Simulation summary

bare Mo(110), C atom (in C3H7Si; bonded to 2 H, C and Si) of reacted Si(nPr)Cl3 (split into C3H7Si (on Mo) and 3 × Cl (on Mo)), coverage 0.89 per nm²
functional: RPBE ΔSCF on r2SCAN+rVV10 geometries
remark: its lab check passed, but had no case like this; other products may be lower
C 1s binding energy (referenced to the Fermi level, calibrated to one measured line): 283.90 eV

amorphous SiO2 bearing 4.1 OH groups per square nanometer, C atom (in C4H11O3Si; bonded to 2 H, O and C; one of 2 alike) of the adsorbed product of the step O-Si(OEt)3* + H2O → O-Si(OH)(OEt)2* + EtOH (earlier: Si(OEt)4 binds at O-H and loses OEt as EtOH), coverage 0.69 per nm²
functional: r2SCAN ΔSCF on r2SCAN+rVV10 geometries
remark: its lab check passed, but had no case like this; one small patch, and a learned potential made the glass; the surface is metastable, as it has a lower form; the product may have lower forms
C 1s binding energy (referenced to the vacuum level of the adsorbate-free surface, calibrated to one measured line): 292.14 eV

F-terminated amorphous Al2O3 (7.2 F nm⁻²), C atom (bonded to O and Co; C-O 1.15 Å, C-Co 1.73 Å) of intact adsorbed CoCp(CO)2, coverage 0.90 per nm²
functional: HSE06 ΔSCF on r2SCAN+rVV10 geometries
remark: its lab check passed, but had no case like this; one small patch, and a learned potential made the glass; the surface is metastable, as it has a lower form; a bond of the surface opens
C 1s binding energy (referenced to the vacuum level of the adsorbate-free surface, calibrated to one measured line): 293.91 eV

(2×2)-O/Ru(0001) (0.25 ML, hcp hollow), C atom (bonded to 2 H, C and Ru) of intact adsorbed RuCpEt(CO)2, coverage 0.99 per nm²
functional: PBEsol ΔSCF on r2SCAN+rVV10 geometries
remark: its lab check passed, but had no case like this; at best metastable, as a reacted form is lower
C 1s binding energy (referenced to the Fermi level, calibrated to one measured line): 283.62 eV

Si(100)-(2×1) with one OH and one H coadsorbed on each dimer in a non-alternating arrangement along the row, C atom (bonded to 3 H and C; one of 3 alike) of intact adsorbed AlEt3, coverage 0.85 per nm²
functional: r2SCAN ΔSCF on r2SCAN+rVV10 geometries
remark: its lab check passed, but had no case like this
C 1s binding energy (referenced to the vacuum level of the adsorbate-free surface, calibrated to one measured line): 288.58 eV

HfO2(-111) (monoclinic, fluorinated, F coverage 18.3 nm⁻²), C atom (bonded to H and 2 O) of intact adsorbed HCOOH, coverage 0.76 per nm²
functional: HSE06 ΔSCF on r2SCAN+rVV10 geometries
remark: its lab check passed, but had no case like this; the surface is metastable, as it has a lower form; a bond of the surface opens; less sure, as electrons probably drifted into a level that the hole pulls down
C 1s binding energy (referenced to the vacuum level of the adsorbate-free surface, calibrated to one measured line): 296.82 eV